non-crystalline InGaZnO$_4$ formed by cooling at 3 kelvin per picosecond, Ga atom (neighbours O at 1.91, 1.92, 2.01 and 2.03 Å; H at 1.61 Å; nearest metal Ga at 2.93 Å; 1.61 Å from the defect) at an O vacancy holding two H (charge +2; as one H on metal and a hydroxyl; the missing O was bonded to 3 Ga; nearest metals Ga at 1.6 Å, Ga at 2.1 Å, Ga at 2.7 Å, Ga at 2.9 Å and In at 3.4 Å)
functional: HSE06 on r2SCAN geometries
remark: such values missed their lab check; a learned potential made the glass; includes a lasting rearrangement of the glass
⁷¹Ga quadrupolar coupling constant C_Q: -25.0 MHz
electric field gradient asymmetry parameter: 0.51